crystal & case & method & remark & result \\
\hline
amorphous indium gallium zinc oxide with an atomic ratio of In:Ga:Zn = 5:1:6 & Ga atom (bonded to 4 O; 3.94 Å from the defect) at an O vacancy holding one H (charge -1; as H on metal; the missing O was bonded to 2 In and 2 Zn; nearest metals Zn at 2.0 Å, Zn at 2.1 Å, In at 2.1 Å, In at 2.3 Å and In at 3.7 Å) & r²SCAN & not checked against measurements; a learned potential made the glass; metals trap two of the electrons, and in HSE06 such forms are almost never as stable as charge +1; includes a lasting rearrangement of the glass; without the cell's charged background, about 0.2 eV higher per unit of positive charge; with the core hole its sign may differ & Ga 1s XPS binding energy shift (initial-state approximation) referenced to the mean of all Ga sites in the defect-free film -0.35 eV; Ga 1s binding energy shift without final-state effects, relative to the same atom in the absence of the defect -0.19 eV \\
bare Ge(100), with buckled dimers (p(2×2)) & B2H6 adsorbed, 1.28 nm² cell & transition-state theory on optB88-vdW//r²SCAN+rVV10 & not checked against measurements & Arrhenius desorption activation energy of the intact molecule at 250 °C 0.30 eV; log10 k$_{des}$ (k$_{des}$ in s⁻¹) for desorption of the intact molecule at 150 °C 11.2; log10 k$_{des}$ (k$_{des}$ in s⁻¹) for desorption of the intact molecule at 250 °C 11.9; log10 k$_{des}$ (k$_{des}$ in s⁻¹) for desorption of the intact molecule at 350 °C 12.3; log10 k$_{des}$ (k$_{des}$ in s⁻¹) for desorption of the intact molecule at 450 °C 12.6 \\